{"formula": "IrCuCs2Cl6", "sg": "Fm-3m", "xc": "DFT-r2SCAN", "calculated direct band gap [eV]": 0.800}
{"formula": "Pb4SSe2Te", "sg": "F222", "xc": "DFT-HSE06", "calculated direct band gap [eV]": 0.533}
{"formula": "C9H6FeO8", "sg": "P-1", "case": "under an applied pressure of 0.5 GPa", "xc": "r²SCAN0", "calculated direct band gap [eV]": 4.698}
{"formula": "fcc Ar", "sg": "Fm-3m", "measured": "band gap 14.15 eV (fcc)", "xc": "DD-r²SCANH", "calculated direct band gap [eV]": 14.45}